Computed values

the Zr$_2$InN(0001)/CaTe(100) contact was studied in r2SCAN+rVV10 with HSE06 band edges (remark: this method failed a lab check: a barrier's change between two metals on one substrate), where its n-type Schottky barrier height equals 0.12 eV and its p-type Schottky barrier height equals 1.90 eV.

the crystalline CdMo/a-ZrO$_2$ interface, with 7 interfacial O atoms per nm² was studied in r2SCAN with HSE06 band edges (remark: a learned potential made the glass; doubtful), where its p-type Schottky barrier height equals 3.261 eV.

Fm-3m GeTe(100) on Fd-3m Ge(100) was studied in r2SCAN+rVV10 with HSE06 band edges, where its valence band offset E$_v$(GeTe) − E$_v$(Ge) equals 0.54 eV and its conduction band offset E$_c$(GeTe) − E$_c$(Ge) equals 0.15 eV.

Within r2SCAN+rVV10, HgI2 on MoS2 is found to have an interlayer binding energy of 11.45 meV/Å^2, a d$_{interlayer}$ of 3.529 angstrom and an interfacial dipole shift of -0.031 eV.